Simulation summary

When an isolated Be⁰–I⁰ atom pair (lowest state found, E(AB) − E(A) − E(B)) is calculated with scalar-relativistic MP2 (remark: not checked against measurements), the two-body interaction energy at 1.6 Å separation is 1.471 eV, the two-body interaction energy at 1.8 Å separation is -1.618 eV and the two-body interaction energy at 2 Å separation is -2.764 eV.

When an O atom (bonded to 1 In, 1 Ga and 1 Zn; 1.93 Å from the defect) at interstitial H (charge -1; as a hydroxyl; nearest metals Zn at 2.3 Å, In at 2.5 Å, Ga at 2.6 Å, In at 2.8 Å and In at 3.4 Å) in a-In–Ga–Zn–O with cation ratio In:Ga:Zn = 3:2:1 is calculated with DFT-r2SCAN (remark: not checked against measurements; a learned potential made the glass; it may ionize in a larger cell; metals trap two of the electrons, and in HSE06 such forms are almost never as stable as charge +1; without the cell's charged background, about 0.2 eV higher per unit of positive charge; with the core hole its sign may differ), the O 1s binding energy shift without final-state effects, relative to the O average in the defect-free film is -0.46 eV and the initial-state O 1s core-level binding energy shift relative to the same atom in the defect-free structure is 0.27 eV.

When a Ga atom (in C2H6Ga; bonded to 2 C, and to 2 O of the surface) of the adsorbed product of the step O-H* + GaMe3 → O-GaMe2* + CH4 on hydroxyl-covered (0001) face of alpha-Al2O3 bearing 15.3 bridged OH groups per square nanometre (coverage = 0.73/nm2) is calculated with HSE06 ΔSCF on r2SCAN+rVV10 geometries (remark: not checked against measurements; the product may have lower forms), the ΔEB(Ga 2p3/2) with Ga bonded to 3 C in gas-phase GaMe3 as zero is -1.82 eV.

When Fe on In's site in bixbyite In2O3 (Ia-3) (S6-symmetric In site, neutral, 5 unpaired electrons, 1e20 defects/cm³) is calculated with PBEsol (partly with r2SCAN force constants) + T-matrix and Boltzmann transport (remark: the same calculation in r2SCAN missed its lab check; leaves out scattering by the defect's spin or reorientation), the LTC at 300 K with the defect modelled solely by its mass difference ΔM is 12.5 W/m-K and the lattice thermal conductivity at 300 K with defect scattering from force-constant changes only is 12.3 W/m-K.

We ran r2SCAN on r2SCAN+rVV10 geometries on reacted Si2H6 (split into H3OSi (with O from the slab, with no bond to the surface) and SiH3 (on O)) on clean surface of InGaZnO4 in the amorphous phase (coverage = 0.86/nm2) (remark: one small patch, and a learned potential made the glass; other products may be lower) and found that its vacuum level with the adsorbate relative to that of the adsorbate-free surface is -0.39 eV.

We ran ωB97M-V//ωB97X-D3(BJ) on the gas-phase dissociative ionization e⁻ + S(O)H2 → S(O)H + H⁺ + 2 e⁻ (remark: not checked against measurements) and found that its 0 K thermochemical threshold energy is 15.82 eV.

We ran r2SCAN+rVV10 on anatase TiO2 with 3 Ti replaced by Te in a supercell of 8 formula units (SG P1, 1 SQS cell, unstressed) (remark: not checked against measurements; the anatase cell is partly reconstructed) and found that its effective coordination number of Ti is 4.8, its maximum atomic displacement of Ti relative to its ideal position is 0.93 Å and its maximum atomic displacement of O relative to its ideal position is 1.59 Å.

When an O vacancy with added H near the interface of amorphous Al2O3 on bixbyite In2O3(001) (1.2 Å into the amorphous Al2O3 from interface 1) is calculated with DFT-HSE06 (remark: one site in one model), the net spin magnetic moment in charge state +1 is 0.00 μB, the distance from the H atom to its nearest bonded neighbor, Al, in the +1 charge state is 1.647 Å and the IAO partial charge on H (charge state +1) is -0.26 e.

We ran PBE0-D3(BJ)//ωB97X-D3(BJ) (ωB97X-V for some structures) on the gas-phase reaction Ru(cymene) + Si(OH)4 → RuH(OSi(OH)3)(cymene) (second reactant: a molecular model of a silanol, in a model with no Si-H; surface modeled: silica; cymene: p-cymene) (remark: not checked against measurements) and found that its molar reaction enthalpy ΔrH at T = 298 K is -175.3 kJ mol⁻¹.

When the aqueous cleavage of the Si-Si bond of SiH2-SiH2 in the ring SiH2(SiH2)3 (a cluster model of amorphous silicon) by water (3 further explicit waters, in pure water, direct path with no adduct) is calculated with LC-ωPBE-D3(BJ)/SMD//B3LYP-D4 (remark: this method missed its lab check), the ΔG(separated reactants → reactant complex) at 25 °C is 20.9 kJ mol⁻¹, the Gibbs free energy of TS1 (Si–O formation, Si–Si cleavage and H transfer) relative to the separated reactants at 25 °C is 105.7 kJ mol⁻¹, the ΔG of the intermediate vs. separated reactants (bond broken, new group bound to the center, 25 °C) is 69.7 kJ mol⁻¹, the Gibbs free energy change from the isolated reactants to the second transition state (involving 2 H transfers) at 25 °C is 67.7 kJ mol⁻¹ and the free energy of the product complex with respect to the isolated reactants at 25 °C is -90.0 kJ mol⁻¹.

When TaI5* + AlCl2* -> TaI4* + AlCl2I* on Al-terminated Al3Ta (110) is calculated with harmonic transition-state theory on optB88-vdW//rev-vdW-DF2 (remark: the same calculation in rev-vdW-DF2 missed its lab check on barriers; a lower minimum lies just before the saddle), the base-10 logarithm of the per-site forward rate constant in s⁻¹ at 200 °C and unit coverages is 13.0, the base-10 logarithm of the per-site forward rate constant in s⁻¹ at 300 °C and unit coverages is 13.1 and the base-10 logarithm of the per-site forward rate constant in s⁻¹ at 400 °C and unit coverages is 13.1.

When the reaction Si2H6(g) + Cl* → SiH3* + SiH3Cl(g) (exchange with a surface group; the two bonds swap partners) at a surface Si atom on chlorine-covered silicon (110) surface (lateral cell area of 1.25 nm²) is calculated with r2SCAN+rVV10 (remark: includes the strain of a crowded layer), the zero-point vibrational contribution to ΔE_ads in the pre-reaction state is 0.01 eV and the change in zero-point energy from the separated reactants to the separated products is 0.05 eV.

When one K atom on a perfect, vacancy-free 1H-MoTe2 ML sheet (freestanding) is calculated with HSE06+rVV10 on r2SCAN+rVV10 geometries (remark: the same calculation in r2SCAN+rVV10 missed its lab check), the binding strength at the deepest site, measured from the isolated atom (positive if bound) is 1.56 eV and the energy of the transition state for crossing the sheet, with the free atom as zero is 3.58 eV.

We ran HSE06 ΔSCF on r2SCAN+rVV10 geometries on a Si atom (in C2H7Si; bonded to H and 2 C, and to N of the surface) of reacted SiHMe3 (split into C2H7Si (on Al and N) and CH3 (on Al)) on bare AlN(10-10) (coverage 1.08 per nm²) (remark: not checked against measurements; other products may be lower) and found that its core-level Si 2p3/2 binding-energy shift (relative to Si bonded to H and 3 C in gaseous SiHMe3) is 0.18 eV.

We ran PBE0-D3(BJ)//ωB97X-D3(BJ) on gaseous Sn(vinyl)⁻ (triplet, anion of: vinyltin) (remark: the singlet is spin-contaminated, so the true gap is probably about twice this) and found that its electronic energy difference (singlet minus triplet) is 0.21 eV.

We ran optB88-vdW//rev-vdW-DF2 on CH3CH2CH2(a) → CH3CH2CH(a) + H(a) on the (110) face of CsCl-prototype RuSi terminated by both Ru and Si (remark: not checked against measurements) and found that its energy of reaction with all species adsorbed separately is 0.48 eV.

We ran rev-vdW-DF2//r2SCAN+rVV10 on the reaction MoO2Cl2 → MoO2Cl* + Cl* at a full inhibitor layer of bis(dimethylamino)dimethylsilane (bound by SiMe2(NMe2)2 → SiC4H12N* + C2H6N*; 1.1 per nm²) on clean TiN(100) (slab cell with a surface area of 1.78 nm²) (remark: not checked against measurements) and found that its E(adsorbed products) − E(separated reactants) is -3.36 eV.

When the reaction of adsorbed HCOOH with adsorbed F to give adsorbed HCOO and adsorbed HF on Mo(110) pre-covered with 7.1 F atoms per nm² (lateral cell area: 1.12 nm²) is calculated with rev-vdW-DF2 (remark: this method missed its lab check on clean surfaces' barriers; the layer rearranges into a higher form than its reference, and a lower one may exist; an adsorbed state may be short-lived), the activation barrier for the back reaction starting from separately adsorbed products is 0.10 eV.

We ran RPBE//r2SCAN+rVV10 on the ligand transfer F* + BBr3 → Br* + BFBr2, which hands Br to the added Al atom (originally bonded to 5 F) on α-AlF3(01-12) with an added AlF3 monomer (A = 1.92 nm² per surface cell) (remark: r2SCAN+rVV10 missed its lab check on barriers; the barrier may be largely the molecule's release from another site) and found that its activation energy Ea, referenced to the adsorbed state is 0.55 eV, its energy of the transition state relative to the isolated reactants is 0.80 eV, its activation energy of the reverse reaction, measured from the adsorbed products is 0.82 eV and its effective barrier including desorption, defined as the largest rise from any state to a later state is 0.80 eV.

We ran DFT-r2SCAN on hydrogen interstitial (H_i) in a-In-Ga-Zn-O with In:Ga:Zn = 5:1:6 (S2 (162-atom structural model)) (remark: a learned potential made the glass; not checked against measurements; the RPA puts such levels lower in energy; the trap may ionise in a larger cell) and found that its depth of the thermodynamic transition level ε(+1/-1) below the CBM, using the most stable site for each charge is -0.69 eV.

We ran transition-state theory on rev-vdW-DF2//r2SCAN+rVV10 on HfI4 adsorbed on a full inhibitor layer of (dimethylamino)trimethylsilane (bound by SiMe3(NMe2) + H* → SiC3H9* + C2H7N; 2.8 per nm²), less one molecule per cell, on OH-terminated amorphous SiO2 (4.1 OH nm⁻²) (10 Pa gas pressure, 1.45 nm² cell) (remark: not checked against measurements; one patch of a glass that a learned potential made; the slab has a lower form; with estimated vibrations) and found that its log10 θeq of the intact molecule at 250 °C, neglecting reactions is -9.2.

We ran HSE06 ΔSCF on r2SCAN geometries on a Ga atom (with a share of the trapped electrons; neighbours O at 1.91, 1.94 and 2.02 Å; nearest metal In at 2.91 Å; 1.58 Å from the defect) at an O vacancy (charge 0; the missing O was bonded to 2 In and 1 Ga; nearest metals Ga at 1.6 Å, In at 2.2 Å, In at 2.6 Å, Ga at 3.0 Å and In at 3.6 Å) in amorphous In-Ga oxide (In:Ga = 3:1) (remark: not checked against measurements; a learned potential made the glass) and found that its core-electron binding energy shift ΔCEBE of Ga 2p from the Ga mean in the defect-free film is -0.41 eV.

We ran rev-vdW-DF2 on the in-layer Pt interstitial defect in free-standing ML 2H-MoS2 (remark: the same atoms are lower as another defect; such values missed their lab check) and found that its charge-state transition level (-1/0) referenced to the VBM is 1.77 eV, its charge-state transition level (-1/0) under the CBM is -0.05 eV and its vacuum-aligned ε(0/-1) is -4.39 eV.

We ran ωB97M-V//ωB97X-D3(BJ) on gaseous Ti(iPr)(OMe)3 (name: isopropyltrimethoxotitanium) (remark: not checked against measurements) and found that its vertical ionization energy is 8.20 eV, its adiabatic ionisation energy is 7.33 eV, its adiabatic electron affinity Eea is 0.42 eV and its anion vertical electron detachment energy (VEDE) is 1.21 eV.